With PBEsol on r2SCAN+rVV10 geometries, we obtain for a Pca2_1 ZrO₂ (110) slab in vacuum (8 cation layers) (top and bottom surfaces each with 1 adsorbed HCl per 37 Å² cell, polar direction c) (remark: not checked against measurements) a surface energy (mean of both faces, relative to the crystal and free HCl at 0 K) of 0.50 J/m², an energy relative to the bulk monoclinic (P21/c) phase and free HCl at 0 K of 196.2 meV per cation, an energy of the crystal that it was cut from relative to the bulk monoclinic (P21/c) phase of 52.3 meV per cation and an energy change from the bare film (per HCl taken up, negative if favorable) of -2.390 eV.